Within r2SCAN+rVV10, tricarbonyl(trimethylenemethane)ruthenium adsorbed on a full inhibitor layer of ethanol (bound by EtOH → C2H5O* + ½ H2; 5.9 per nm²) on clean molybdenum (110) surface (cell footprint 1.54 nm²) (remark: not checked against measurements; it binds more strongly between the inhibitors) is found to have a molecular adsorption energy, E(surface + molecule) − E(surface) − E(molecule) of -0.48 eV.
Within TASK on r2SCAN geometries, SiGe (F-43m) with N on 1.56% of the Ge sites (3.7×10²⁰ cm⁻³) (ordered alloy, periodic array of neutral dopants, at the undoped r2SCAN lattice, site symmetry 3m, no spin-orbit coupling) (remark: not checked against measurements) is found to have an undoped-host L-valley offset E<sub>L</sub> − E<sub>c</sub> of 0.541 eV.
An O atom (bonded to O, and to Ru of the surface) of intact adsorbed O2 on Ru(0001), with a full layer of H in fcc hollows (coverage 0.99 per nm²) was studied in PBEsol ΔSCF on r2SCAN+rVV10 geometries (remark: not checked against measurements; at best metastable, as a reacted form is lower; a bond of the surface opens), where its O 1s chemical shift from oxygen bonded to 2 H in the free H<sub>2</sub>O molecule, vacuum-referenced by adding the adsorbate-free surface's work function equals -4.21 eV.
A surface O atom (bonded to 4 Hf; 2.8 Å below the surface's top heavy atom; one of 6 alike) of hydroxylated monoclinic HfO<sub>2</sub> (-111) facet with 2.3 terminal OH and 2.3 μ-OH groups per nm² was studied in r2SCAN on r2SCAN+rVV10 geometries, where its O Bader charge (ground state) equals -1.36 e and its final-state partial charge on O from Bader analysis, including the charge of the core hole equals -0.83 e.
Within CCSD(T)//ωB97X-D3(BJ), gaseous MgCl(OMe) (name: chloro(methoxo)magnesium) (remark: not checked against measurements) is found to have an ionisation energy (vertical) of 10.13 eV, an adiabatic ionization energy of 9.65 eV, a vertical EA of 0.20 eV, an adiabatic electron affinity of 0.68 eV and a vertical detachment energy of the anion of 1.58 eV.
Cu in an interstitial position (Cu<sub>i</sub>) in α-Al<sub>2</sub>O<sub>3</sub> (minimum-energy configuration at every charge state) was studied in HSE (remark: the supercell may bias an open shell's anisotropy; not checked against measurements), where its hydrostatic strain-induced shift in formation energy for charge state q = +2 at ΔV/V = -1.5%, with E<sub>F</sub> at the valence band maximum equals 294 meV, its hydrostatic strain-induced shift in formation energy for charge state q = +2 at ΔV/V = +1.5%, with E<sub>F</sub> at the valence band maximum equals -284 meV, its E<sub>form</sub>(ε<sub>biax</sub> = -2%) − E<sub>form</sub>(ε<sub>biax</sub> = 0), (001) plane, q = +2, E<sub>F</sub> = E<sub>V</sub> equals 436 meV, its E<sub>form</sub>(ε<sub>biax</sub> = +2%) − E<sub>form</sub>(ε<sub>biax</sub> = 0), (001) plane, q = +2, E<sub>F</sub> = E<sub>V</sub> equals 41 meV, its formation enthalpy change of the defect in charge state +2 with uniaxial loading along [100] to -1% strain, preferred orientation, Fermi energy at the valence-band edge equals 56 meV and its formation enthalpy change of the defect in charge state +2 with uniaxial loading along [100] to +1% strain, preferred orientation, Fermi energy at the valence-band edge equals -23 meV.
Si-O scission by H<sub>3</sub>PO<sub>4</sub>(aq) in Si(OH)<sub>3</sub>-OTi(OH)<sub>3</sub> (Ti silicate cluster) (microsolvated by 3 extra waters, 1 mol/L etchant, associative route) was studied in ωB97M-V/C-PCM//B3LYP-D4 (remark: this method missed its lab check; includes the metal's uptake of water; the metal may hold too few waters; forms with a further bridge, which can be much lower, were left out), where its relative free energy of the product complex (PC) at 25 °C, with the sum of the isolated reactants set to zero equals 20.9 kJ/mol.
Within r²SCAN, a Ga atom (with a share of the trapped electrons; neighbours O at 1.89, 1.90 and 1.96 Å; nearest metal Ga at 2.49 Å; 2.37 Å from the defect) at interstitial H (charge -1; as a hydroxyl; nearest metals Zn at 2.3 Å, Ga at 2.4 Å, Ga at 2.4 Å, In at 2.8 Å and In at 3.2 Å) in non-crystalline In–Ga–Zn oxide with [In]:[Ga]:[Zn] = 1:3:2 (remark: such values missed their lab check; a learned potential made the glass; metals trap two of the electrons, and in HSE06 such forms are almost never as stable as charge +1; includes a lasting rearrangement of the glass) is found to have a ⁷¹Ga quadrupolar coupling constant C_Q of -18.2 MHz and an EFG tensor asymmetry of 0.43.
A Hf atom (bonded to 4 Cl, and to 2 N of the surface) of intact adsorbed HfCl4 on AlN(10-10) slab with each top Al terminated by a single NH<sub>2</sub> and each top N by a single H (surface concentration Γ = 1.08 nm⁻²) was studied in r2SCAN on r2SCAN+rVV10 geometries, where its Hf Bader charge (ground state) equals 2.44 e, its final-state partial charge on Hf from Bader analysis, including the charge of the core hole equals 2.45 e and its increase in the adsorbate's Bader electron population with the core hole (an overestimate of the charge transfer) equals 0.27.
Within r2SCAN on HSE06 geometries, the C-C pair (C<sub>i</sub>–C<sub>i</sub>) in C (space group Fd-3m) (charge -1, spin 1/2, about C1 symmetry, nucleus: C with 4 C at 1.50 to 1.55 Å, 2.54 Å from the atom with the most spin) (remark: in a test radical the isotropic part was over 25% off the all-electron value) is found to have an A<sub>iso</sub>(¹³C) of 30.4 MHz and a b(¹³C) (where A∥ = a + 2b) of 2.60 MHz.
Within PBEsol ΔSCF on r2SCAN+rVV10 geometries, a surface O atom (bonded to Si, and to Si of the adsorbate; 0.8 Å below the adsorbate-free surface's top heavy atom) beside reacted Si2Cl6 (split into Cl5Si2 (on O) and Cl (on Si)) on dried amorphous SiO2, with strained, exposed Si and 1.4 free OH per nm² (coverage 0.69 per nm²) (remark: its lab check passed, but had no case like this; one small patch, and a learned potential made the glass; the surface is metastable, as it has a lower form; other products may be lower) is found to have a binding energy E<sub>b</sub> of the oxygen 1s level with respect to the vacuum level of the surface without adsorbates (calibrated to one measured line) of 538.13 eV and a binding energy offset of the oxygen 1s photoemission peak from the substrate's own peak of -0.04 eV.
Within RPBE, the Σ89 (850)[001] symmetric tilt grain boundary in fcc Al (remark: the same calculation in r2SCAN missed its lab check) is found to have a grain boundary energy of 0.478 J m⁻².
Within r2SCAN ΔSCF on r2SCAN+rVV10 geometries, a surface O atom (bonded to H and 2 Zn; accepting an H bond from O; 0.2 Å above the adsorbate-free surface's top heavy atom) beside reacted EtSH (split into C2H5S (on Zn) and H (on O)) on hydroxylated wurtzite ZnO(0001), with 5.6 bridging OH per nm² (coverage 0.92 per nm²) (remark: its lab check passed, but had no case like this; the slab has an unscreened polarization field; other products may be lower) is found to have a final-state contribution to the O 1s core-level shift relative to the substrate peak of 1.07 eV.
Within ωB97M-V//r2SCAN+rVV10, the reaction SiCl2(g) + Cl* → SiCl3* (insertion in a surface bond) at a surface Si atom on chlorine-covered silicon (001)-2×1 surface with its in-plane lattice parameter changed by −3.0% (cell cross-section 2.22 nm² parallel to the surface) (remark: not checked against measurements) is found to have an adsorption energy prior to reaction, negative for binding of -0.32 eV and a reaction energy relative to the separated reactants of -1.26 eV.
Within ωB97M-V/SMD//B3LYP-D4, Ge–O bond cleavage in Ge(OH)<sub>2</sub>F-OGe(OH)<sub>3</sub> (a cluster model of GeO<sub>2</sub>) by HF in aqueous solution (microsolvated by 3 extra waters, 1 mol/L etchant, associative route) (remark: this method missed its lab check) is found to have a gas-phase ΔE<sub>el</sub> part of the activation Gibbs energy at 25 °C of 4.1 kJ/mol, a solvation part of ΔG<sub>act</sub> (continuum model, T = 25 °C) of 18.2 kJ/mol, a zero-point vibrational energy (ZPVE) contribution to the Gibbs energy of activation at 25 °C of -3.0 kJ/mol, a thermal enthalpy contribution to the Gibbs free energy of activation at 25 °C of -0.7 kJ/mol and a −TΔS‡ at 25 °C of 2.0 kJ/mol.
Within r²SCAN, a Zn atom (bonded to 5 O; 3.95 Å from the defect) at interstitial H (charge -1; as H on metal; nearest metals Ga at 1.6 Å, In at 2.5 Å, Zn at 3.3 Å, Zn at 3.3 Å and In at 3.3 Å) in non-crystalline In–Ga–Zn oxide with [In]:[Ga]:[Zn] = 2:2:1 (remark: such values missed their lab check; a learned potential made the glass; usually not the lowest form at this charge) is found to have a ⁶⁷Zn NQCC (C_Q) of 8.0 MHz and an EFG tensor asymmetry of 0.54.